Calculated properties

We ran DFT-PBEsol on monoclinic Ba2Bi2S5 in C2/m, no. 12 and found that its mean electronic relative permittivity is 9.812 and its long-wavelength refractive index (mean over directions) is 3.132.